DFT results

When the In2Se3 monolayer (α-In2Se3 type) (at -4% biaxial strain, uniform polarization reversal at fixed lattice, at the transition state) is calculated with r²SCAN+rVV10 (remark: not checked against measurements), the shortest In-Se distance (In with 4 neighbors) is 2.51 Å, the longest In-Se distance (In with 4 neighbors) is 2.61 Å, the shortest In-Se distance (In with 6 neighbors) is 2.61 Å and the longest In-Se distance (In with 6 neighbors) is 2.96 Å.